Calculations on orthorhombic MoWTe₄ (Pmma, orthorhombic) with optB88-vdW (remark: doubtful: it includes the strain energy of another functional's geometry) yield a formation energy of -0.1 eV atom⁻¹.

Calculations on Cs2GeF6 (P-3m1) with DFT (PBEsol) yield an ε(0) of 7.

With r²SCAN+rVV10, we obtain for the neutral point defect Cᵢ in monoclinic SnVTe₄ (P2/m, monoclinic) (24-atom supercell, referenced to the pure elements) (remark: doubtful: it includes the strain energy of another functional's geometry) a formation energy of 3.0 eV.

With optB88-vdW, we obtain for the neutral point defect Al_Pt in CaF2-type Al₂Pt (24-atom host supercell) a density of states within about 0.4 eV of the Fermi energy of 0.371 states/eV per atom.

Calculations on TiZr (Pmmn) with DFT (PBEsol) yield a density of states within about 0.2 eV of the Fermi energy of 1.145 states/eV per atom and a mean Fermi velocity ⟨v_F⟩ of 2.526 10⁵ m/s.

Calculations on Hf2TiCN2 (P-3m1) with DFT (PBE) yield an elastic modulus C33 of 465.8 GPa, an elastic modulus C44 of 182.5 GPa, a ν_VRH of 0.220, an aggregate compressional wave velocity V_P of 6.714 km/s, a polycrystalline shear wave velocity of 4.024 km/s and a Debye characteristic temperature from elastic data of 588.7 K.

With DFT (r2SCAN), we obtain for rhombohedral GaInC₃N₆ (R3c, rhombohedral) a mean electronic dielectric constant ε_∞ of 4.020, a static refractive index n(0) averaged over directions of 2.005 and a refractive index difference n_e − n_o of 0.625.

With DFT (PBE), we obtain for rhombohedral GaAl₂InO₆ (R3, rhombohedral) (remark: doubtful: it includes the strain energy of another functional's geometry) a formation energy of -2.2 eV atom⁻¹.